DFT-r2SCAN predicts that CO2 [No. 72] has a formation energy of -0.76 eV/atom.

DFT-HSE06 predicts that IrRuCuAl [No. 216] (remark: doubtful: it includes the strain energy of another functional's geometry) has a formation energy of -0.26 eV/atom.